A neutral vacant Cr site (site 3 of 3) in CsCr5S8 (C2/m, #12) (28-atom supercell, elemental reference states) was studied in r2SCAN+rVV10 (remark: not the ground state; doubtful: it includes the strain energy of another functional's geometry), where its E_f equals 4.5 eV.
Within DFT (LDA), a neutral Rb vacancy (site 1 of 2) in CsRb2YI6 (R3) (30-atom cell, from the pure elements) (remark: doubtful: it includes the strain energy of another functional's geometry) is found to have an E_f of 4.2 eV.
Within DFT-PBEsol, a neutral Ge vacancy in La2Cu3Ge (Fmmm) (36-atom cell, from the pure elements) is found to have an E_f of 2.1 eV.
Within DFT (LDA), a neutral Zn-on-Ag antisite (site 2 of 4) in Ag9Zn2Al (P4/mmm) (24-atom cell, from the pure elements) (remark: doubtful: it includes the strain energy of another functional's geometry) is found to have an E_f of 0.2 eV.
A neutral vacant S site (site 2 of 6) in Cd5ZnS6 (Pm, #6) (24-atom supercell, elemental reference states) was studied in hybrid DFT (HSE06) (remark: doubtful: it includes the strain energy of another functional's geometry), where its E_f equals 2.9 eV.
Within PET-OMat-S (machine-learned potential), a neutral vacant Ca site in Sr2CaGa2Ge2 (Immm, #71) (35-atom supercell, elemental reference states) is found to have an E_f of 2.2 eV.
A neutral Te antisite on the Pd site (site 1 of 5) in CrPd14Te (P4/mmm, #123) (32-atom supercell, elemental reference states) was studied in hybrid DFT (HSE06) (remark: doubtful: it includes the strain energy of another functional's geometry), where its E_f equals -1.5 eV.
Within DFT-PBEsol, a neutral vacant Rh site (site 1 of 2) in Rh3Cu (I4/mmm, #139) (in the copper-rich limit, using a cell of 32 atoms) is found to have an E_f of 2.5 eV.
A neutral vacant Pt site (site 2 of 2) in Ti2Pt2S3Se5 (Pm, #6) (24-atom supercell, elemental reference states) was studied in DFT (LDA) (remark: doubtful: it includes the strain energy of another functional's geometry), where its E_f equals 3.7 eV.
Within DFT-PBEsol, a neutral Pd antisite on the Mo site (next to 1 Mo and 11 Pd) in Mo3Pd13 (Amm2, #38) (in the molybdenum-rich limit, using a cell of 32 atoms) is found to have an E_f of 0.2 eV.
A neutral Al antisite on the Sb site in Al4PAsSb2 (Amm2, #38) (48-atom supercell, elemental reference states) was studied in DFT (r2SCAN) (remark: doubtful), where its E_f equals 2.6 eV.
A neutral vacant Br site in FrNiBr3 (P63/mmc, #194) (30-atom supercell, elemental reference states) was studied in DFT (r2SCAN), where its E_f equals 2.3 eV.
Within PET-OMat-S (machine-learned potential), a neutral Cu antisite on the Al site in Cu4Al3 (R-3, #148) (in the aluminum-rich limit, using a cell of 28 atoms) is found to have an E_f of 0.3 eV.
A neutral Se antisite on the S site (next to 3 Sn) in TaSn2S2Se4 (P3m1, #156) (36-atom supercell, elemental reference states) was studied in rVV10, where its E_f equals 0.3 eV.
A neutral Rh antisite on the Li site in layered LiRhO2 (28-atom supercell, elemental reference states) was studied in DFT-PBEsol, where its E_f equals 6.2 eV.
A neutral Sr vacancy in Sr2PAt (R-3m) (28-atom cell, from the pure elements) was studied in DFT (r2SCAN), where its E_f equals 5.0 eV.
A neutral N interstitial in Ca6Ge2O (P21/c, #14) (36-atom supercell, elemental reference states) was studied in DFT-PBEsol (remark: doubtful), where its E_f equals -3.2 eV.
Within PET-OMat-S (machine-learned potential), a neutral Al vacancy (site 2 of 3) in In2Al3N5 (R3m) (40-atom cell, from the pure elements) is found to have an E_f of 8.5 eV.
A neutral vacant Mg site in Li2MgMnF6 (R3, #146) (40-atom supercell, elemental reference states) was studied in DFT (r2SCAN) (remark: doubtful), where its E_f equals 6.4 eV.
A neutral Zn interstitial in Ca6ZnAl (C2/m) (32-atom cell, from the pure elements) was studied in hybrid DFT (HSE06) (remark: doubtful: it includes the strain energy of another functional's geometry), where its E_f equals 0.3 eV.
A neutral Pt antisite on the Sn site in Pt9InSn2 (P4/mmm, #123) (24-atom supercell, elemental reference states) was studied in hybrid DFT (HSE06) (remark: doubtful: it includes the strain energy of another functional's geometry), where its E_f equals 2.9 eV.
Within DFT (r2SCAN), a neutral Cu antisite on the Rh site (next to 4 Al and 4 Cu) in Rh5CuAl4 (P4/mmm, #123) (40-atom supercell, elemental reference states) is found to have an E_f of 0.6 eV.
A neutral vacant Mg site (site 1 of 4) in CdMg4ZnO6 (Cm, #8) (36-atom supercell, elemental reference states) was studied in DFT-PBEsol, where its E_f equals 8.5 eV.
A neutral vacant Pt site (site 2 of 3) in ZrPt5Zn4 (P4/mmm, #123) (40-atom supercell, elemental reference states) was studied in r2SCAN+rVV10+SOC (remark: doubtful: it includes the strain energy of another functional's geometry), where its E_f equals 2.5 eV.